Simulation summary

* defect chalcopyrite HgGa2Se4, -3% equibiaxial strain in (110): PBE+D3(BJ) harmonic average of the effective mass of holes over crystal directions 0.229 m0
* ordered Mg0.25Zn0.75O (Cm): PBE harmonic average of the effective mass of holes over crystal directions 0.656 m0
* Ba3Zr2S7 (I4/mmm): r2SCAN harmonic average of the effective mass of holes over crystal directions 0.797 m0
* Sr2HfTiO6 (I4/m), +1% uniaxial strain along [110]: PBE (remark: doubtful) harmonic average of the effective mass of holes over crystal directions 1.865 m0
* thortveitite-type In2Ge2O7 (C2/m), +1.2% equibiaxial strain in (010): PBE+D3 harmonic average of the effective mass of holes over crystal directions 1.120 m0
* rutile SnO2, uniaxial strain ∥ [001]: +1.5%: PBE harmonic average of the effective mass of holes over crystal directions 1.464 m0, elastic strain energy 2.400 meV atom⁻¹, stress along the uniaxial loading direction (positive for tension) 4.160 GPa
* MgAl2SiO6 (P-3m1): r2SCAN harmonic average of the effective mass of holes over crystal directions 1.313 m0
* CdZnGe2O6 (R3), lattice parameters set to CdZnSn2O6 values: PBEsol (remark: doubtful) harmonic average of the effective mass of holes over crystal directions 1.961 m0
* 4H-SiC, (0001)-plane biaxial strain: -3.6%, cell clamped out of plane: PBEsol harmonic average of the effective mass of holes over crystal directions 0.763 m0, elastic strain energy 54.08 meV atom⁻¹, average of the two in-plane principal stresses (tension taken as positive) -25.32 GPa; vs lab value: unstrained SiC (4H, P63mc): hole mass = 1 m_e (300 K)
* ordered Ge0.5Si2.5N4 (I-4), (110)-plane biaxial strain: +2%, cell clamped out of plane: r2SCAN (remark: doubtful) harmonic average of the effective mass of holes over crystal directions 1.397 m0, elastic strain energy 14.75 meV atom⁻¹
* NaBiHf2O6 (R3), external pressure of 4 GPa: LDA (remark: doubtful) harmonic average of the effective mass of holes over crystal directions 2.049 m0
* RbAgO (I4/mmm), -1% biaxial strain in the (100) plane: WC (remark: doubtful) harmonic average of the effective mass of holes over crystal directions 3.810 m0
* SrCaZr2O6 (P4/mmm): PBEsol+U (remark: doubtful) harmonic average of the effective mass of holes over crystal directions 1.239 m0
* ordered AlAs0.25Sb0.75 (R3m): PBEsol harmonic average of the effective mass of holes over crystal directions 0.198 m0
* Sc2O3 (R3m), under uniaxial strain of +2.4% in the [11-20] direction, other dimensions fixed: r2SCAN harmonic average of the effective mass of holes over crystal directions 1.010 m0
* Ga4B3P7 (Cm), uniaxial strain ∥ [001]: +3%: GLLB-SC harmonic average of the effective mass of holes over crystal directions 0.289 m0